Simulation summary

BaAg2Bi2 (P4/nmm), (100) surface, 7.4 Å film
functional: DFT-HSE06
remark: doubtful: it includes the strain energy of another functional's geometry
surface energy: 0.54 J m⁻²